DFT results

ordered Hf$_{0.5}$Zr$_{0.5}$O$_{2}$ [Pc, monoclinic], (Sc$_{\mathrm{Hf}}$ + H$_{\mathrm{i}}$) complex, polar orthorhombic phase, Hf and Zr in alternate (001) planes, charge +1, spin 1/2, about C1 symmetry, nucleus: Sc with 7 O at 2.05 to 2.32 Å and 1 H at 2.28 Å, part of the defect, 2.15 Å from the atom with the most spin; PBEsol on HSE06 geometries (remark: transition-metal guests' couplings missed their lab check); isotropic ⁴⁵Sc hyperfine coupling a: -10.8 MHz; axial ⁴⁵Sc hyperfine coupling b (A∥ = a + 2b): -0.32 MHz
GaN, (Sc$_{\mathrm{Ga}}$ + N$_{\mathrm{i}}$) complex, charge +2, spin 1/2, about Cs symmetry, nucleus: Sc with 6 N at 2.02 to 2.40 Å, part of the defect, 2.36 Å from the atom with the most spin; PBEsol on HSE06 geometries (remark: transition-metal guests' couplings missed their lab check); isotropic ⁴⁵Sc hyperfine coupling a: -11.7 MHz; axial ⁴⁵Sc hyperfine coupling b (A∥ = a + 2b): 1.42 MHz